First-principles data

2H-molybdenum disulfide [P6_3/mmc, no. 194], F–N defect pair (F_S–N_S), 2H polytype, at the measured lattice, charge 0, C3v symmetry, atom: the defect's N, with 3 Mo and 1 F as neighbours | r²SCAN | Einstein frequency along the stiffest axis (all other atoms fixed) 589 cm⁻¹ | single-atom vibrational frequency along the axis of intermediate stiffness with all other atoms frozen 585 cm⁻¹ | lowest vibrational wavenumber from the single-atom partial Hessian (all other atoms frozen) 563 cm⁻¹
baddeleyite (zirconia), Si–Si defect pair (Si_Zr–Si_Zr), charge +1, C1 symmetry, atom: the defect's Si with the longer distance to its nearest O, with 6 O as neighbours | r²SCAN | Einstein frequency along the stiffest axis (all other atoms fixed) 491 cm⁻¹ | single-atom vibrational frequency along the axis of intermediate stiffness with all other atoms frozen 466 cm⁻¹ | lowest vibrational wavenumber from the single-atom partial Hessian (all other atoms frozen) 381 cm⁻¹
HfO2 (hafnium oxide) [Pca2_1, no. 29], Sc–Si defect pair (Sc_Hf–Si_Hf), charge -1, C1 symmetry, atom: the defect's Si, with 4 O as neighbours | r²SCAN (remark: the structure may be metastable in r2SCAN) | Einstein frequency along the stiffest axis (all other atoms fixed) 597 cm⁻¹ | single-atom vibrational frequency along the axis of intermediate stiffness with all other atoms frozen 544 cm⁻¹ | lowest vibrational wavenumber from the single-atom partial Hessian (all other atoms frozen) 488 cm⁻¹
4H-SiC [P63mc], Si on C's site next to interstitial N, 4H polytype, charge +1, C1 symmetry, atom: the defect's Si, with 1 N, 2 C and 3 Si as neighbours | r²SCAN | Einstein frequency along the stiffest axis (all other atoms fixed) 607 cm⁻¹ | single-atom vibrational frequency along the axis of intermediate stiffness with all other atoms frozen 537 cm⁻¹ | lowest vibrational wavenumber from the single-atom partial Hessian (all other atoms frozen) 352 cm⁻¹
θ-alumina, Hf–H defect pair (Hf_Al–H_i), charge -2, Cs symmetry, atom: the defect's H, with 2 Al, 1 Hf and 1 O as neighbours | r²SCAN | Einstein frequency along the stiffest axis (all other atoms fixed) 1680 cm⁻¹ | single-atom vibrational frequency along the axis of intermediate stiffness with all other atoms frozen 1477 cm⁻¹ | lowest vibrational wavenumber from the single-atom partial Hessian (all other atoms frozen) 1266 cm⁻¹
bromellite (beryllium oxide), B–F defect pair (B_Be–F_O), charge -1, C1 symmetry, atom: the defect's F, with 3 Be as neighbours | r²SCAN | Einstein frequency along the stiffest axis (all other atoms fixed) 502 cm⁻¹ | single-atom vibrational frequency along the axis of intermediate stiffness with all other atoms frozen 455 cm⁻¹ | lowest vibrational wavenumber from the single-atom partial Hessian (all other atoms frozen) 340 cm⁻¹
Si2N2O (disilicon dinitride oxide) [Cmc2_1, no. 36], F–P defect pair (F_O–P_Si), charge 0, C1 symmetry, atom: the defect's F, with 1 Si as neighbours | HSE06 at r2SCAN's lattice | Einstein frequency along the stiffest axis (all other atoms fixed) 722 cm⁻¹
cubic scandium oxide, Al–vacancy defect pair (Al_Sc–Va_Sc), charge 0, C1 symmetry, atom: the defect's Al, with 5 O as neighbours | r²SCAN | Einstein frequency along the stiffest axis (all other atoms fixed) 477 cm⁻¹ | single-atom vibrational frequency along the axis of intermediate stiffness with all other atoms frozen 449 cm⁻¹ | lowest vibrational wavenumber from the single-atom partial Hessian (all other atoms frozen) 350 cm⁻¹
w-aluminum nitride, C–Ga defect pair (C_N–Ga_Al), charge -1, C3v symmetry, atom: the defect's C, with 3 Al and 1 Ga as neighbours | HSE06 at r2SCAN's lattice | Einstein frequency along the stiffest axis (all other atoms fixed) 779 cm⁻¹
h-boron nitride [P6_3/mmc, no. 194], O–O defect pair (O_N–O_N), at the measured lattice, charge -1, C1 symmetry, atom: the defect's O with the shorter distance to its nearest B, with 2 B as neighbours | RPBE | Einstein frequency along the stiffest axis (all other atoms fixed) 941 cm⁻¹
hexagonal gallium nitride, Al–N defect pair (Al_Ga–N_i), charge +2, C1 symmetry, atom: the defect's Al, with 4 N as neighbours | r²SCAN | Einstein frequency along the stiffest axis (all other atoms fixed) 524 cm⁻¹ | single-atom vibrational frequency along the axis of intermediate stiffness with all other atoms frozen 497 cm⁻¹ | lowest vibrational wavenumber from the single-atom partial Hessian (all other atoms frozen) 377 cm⁻¹
C (carbon) [Fd-3m, no. 227], B–Ge defect pair (B_C–Ge_C), charge 0, C3v symmetry, atom: the defect's B, with 3 C and 1 Ge as neighbours | PBEsol at r2SCAN's lattice | Einstein frequency along the stiffest axis (all other atoms fixed) 1018 cm⁻¹
zincblende SiGe [F-43m, no. 216], F–O defect pair (F_i–O_i), an ordered alloy, charge +1, Cs symmetry, atom: the defect's O, with 1 Si and 1 Ge as neighbours | r²SCAN | Einstein frequency along the stiffest axis (all other atoms fixed) 844 cm⁻¹ | single-atom vibrational frequency along the axis of intermediate stiffness with all other atoms frozen 437 cm⁻¹ | lowest vibrational wavenumber from the single-atom partial Hessian (all other atoms frozen) 196 cm⁻¹
alpha-germanium, N–Sn defect pair (N_Ge–Sn_Ge), at the measured lattice, charge 0, C3v symmetry, atom: the defect's N, with 3 Ge and 1 Sn as neighbours | r²SCAN | Einstein frequency along the stiffest axis (all other atoms fixed) 394 cm⁻¹ | single-atom vibrational frequency along the axis of intermediate stiffness with all other atoms frozen 347 cm⁻¹ | lowest vibrational wavenumber from the single-atom partial Hessian (all other atoms frozen) 347 cm⁻¹
diamond cubic Si [Fd-3m], B on Si's site next to interstitial Fe, charge +1, Cs but nearly C3v symmetry, atom: the defect's B, with 4 Si and 1 Fe as neighbours | r²SCAN | Einstein frequency along the stiffest axis (all other atoms fixed) 581 cm⁻¹ | single-atom vibrational frequency along the axis of intermediate stiffness with all other atoms frozen 493 cm⁻¹ | lowest vibrational wavenumber from the single-atom partial Hessian (all other atoms frozen) 464 cm⁻¹